Calculated properties

* Ge(111), with one H on each top Ge atom, after adsorbing 0.8 HF per nm², removal of one surface atom as GeF(g), 1.25 nm² cell: HSE06//r²SCAN+rVV10 (remark: not checked against measurements; a rebuilt layer, which a real surface needn't reach; an upper bound) removal energy at the easiest site found, with any ligands taken from the surface 5.02 eV
* Si0.5Ge0.5(100)-(2×1), one H per dimer atom, with 2.4 HCl nm⁻² adsorbed, removal of one surface atom as SiCl3(g), cell area 1.23 nm²: rev-vdW-DF2//r²SCAN+rVV10 (remark: not checked against measurements; a rebuilt layer, which a real surface needn't reach; an upper bound; one random arrangement of the alloy) removal energy at the easiest site found, with any ligands taken from the surface 2.92 eV
* initially clean Au(100) after adsorption of 8.9 S atoms per nm², removal of one surface atom as Au(g), cell area 1.34 nm²: r²SCAN+rVV10 (remark: not checked against measurements; a rebuilt layer, which a real surface needn't reach; an upper bound) removal energy at the easiest site found, with any ligands taken from the surface 3.53 eV
* rearranged bare C54-TiSi2(001) carrying 7.7 adsorbed F per nm², removal of one surface atom as TiF4(g), cell area 1.57 nm²: RPBE//r²SCAN+rVV10 (remark: not checked against measurements; a rebuilt layer, which a real surface needn't reach; an upper bound) removal energy at the easiest site found, with any ligands taken from the surface 1.07 eV